Computed values

[r2SCAN+rVV10//rev-vdW-DF2] reaction Ru(tmm)(CO)3* → Ru(tmm)(CO)2* + CO* on Ru(0001) precovered with 7.5 NH per nm², 1.59 nm² cell, tmm: trimethylenemethane (remark: the same calculation in rev-vdW-DF2 missed its lab check on clean surfaces' barriers; the barrier may be too high, as the path starts above the reactants' lowest state; an earlier saddle may be higher; the clean surface's value is doubtful): energy of the transition state less that on the clean surface, both relative to the gas = 1.00 eV
[rev-vdW-DF2] Rh(CH₂CHCH₂)₃* → Rh(CH₂CHCH₂)₂* + CH₂CHCH₂* on Rh(111) precovered with 5.1 H atoms/nm², slab cell with a surface area of 1.57 nm² (remark: this method missed its lab check on clean surfaces' barriers; the clean surface was searched harder than the layer; only an estimate, as no saddle converged; the clean surface's value is doubtful): energy of the transition state less that on the clean surface, both relative to the gas = -0.07 eV
[optB88-vdW//rev-vdW-DF2] reaction Mo((CH3)3CN)2(N(CH3)2)2* → Mo(CH3C(CH2)(CH3)N)((CH3)3CN)(N(CH3)2)2* + H* on Mo(110) precovered with 9.1 NH per nm², slab cell with a surface area of 1.75 nm² (remark: the same calculation in rev-vdW-DF2 missed its lab check on clean surfaces' barriers; the layer rearranges into a higher form than its reference, and a lower one may exist; getting through the layer probably has a higher barrier; it binds differently on the clean surface): energy of the transition state less that on the clean surface, both relative to the gas = 3.26 eV